We ran PET-OMAD-S (machine-learned potential) on BaPdAlSi2 (I4mm) and found that its elastic constant C44 is 48.23 GPa, its Voigt-Reuss-Hill Poisson ratio ν_VRH is 0.284, its isotropic aggregate VP is 4.870 km/s, its vt (polycrystal) is 2.674 km/s and its Debye temperature from elastic constants is 325.8 K.
When magnesium zirconium nitride (MgZrN2) (R-3m) (biaxially strained by -2% in the (0001) plane) is calculated with r²SCAN, the theoretical energy band gap is 1.24 eV.
When rubidium rhodium selenide (RbRhSe2) (R3m) is calculated with PET-MAD-S 1.6+D3(BJ) (machine-learned potential), the minimum optical phonon frequency ω_min at the Γ point (imaginary modes negative) is 80.82 cm-1.
When Li2BiSbTe4 (P2/m) is calculated with SevenNet-0 (machine-learned potential), the atomic volume is 29.3 Å³/atom.
When the Ti-Ru-Ir-Al compound Ti2Ru3IrAl2 (P4/mmm) is calculated with GGA-PBEsol, the DOS within ~0.2 eV of EF is 0.303 states/eV per atom, the VRH shear modulus G is 120.0 GPa, the Hill Young's modulus EH is 307.6 GPa, the elastic constant C11 is 429.0 GPa, the elastic constant C12 is 135.2 GPa and the elastic constant C13 is 137.2 GPa.
We ran GGA-PBEsol on the Y-Zr-Ag compound YZrAg2 (Amm2) and found that its minimum optical phonon frequency ω_min at the Γ point (imaginary modes negative) is 81.00 cm-1.
When the Ti-Ta compound TiTa3 (P4/mmm) is calculated with N12-SX, the theoretical energy band gap is 0.00 eV.
When the Ti-Nb-Mn compound TiNb2Mn3 (P4/mmm) (under uniaxial strain of -1% in the [100] direction) is calculated with r²SCAN, the atomic volume is 13.8 Å³/atom.
When scandium aluminum nitride (Sc3AlN) (Cmmm) is calculated with MACE-MPA-0 (machine-learned potential), the bulk elastic modulus is 92 GPa.
When Ca1 Co2 Sb1 Si1 (I4mm) (biaxially strained by +2.4% in the (001) plane) is calculated with rMS-RPBEl, the DOS within ~0.2 eV of EF is 0.682 states/eV per atom.
When the Sc-Rh-Pd compound Sc4RhPd3 (P4/mmm) is calculated with r²SCAN, the E_f is -0.97 eV per atom.
When Mo1 S2 Se6 W3 (P3m1) (biaxially strained by +0.75% in the (0001) plane) is calculated with rVV10 (remark: without LO-TO splitting), the maximum zone-center phonon frequency (no LO-TO splitting) is 393 cm-1.
When LaPdGe2Sn (I4mm) is calculated with HSE, the minimum optical phonon frequency ω_min at the Γ point (imaginary modes negative) is 63.44 cm-1.
When sodium beryllium phosphide (NaBeP) (P-6m2) is calculated with r²SCAN, the theoretical energy band gap is 1.06 eV.
When orthorhombic AgCNS (Pnnm) (biaxially strained by -1% in the (001) plane) is calculated with r²SCAN, the static dielectric constant is 7.6.
We ran mBEEF on yttrium hafnium nitride (YHf2N3) (P-3m1) and found that its atomic volume is 12.2 Å³/atom.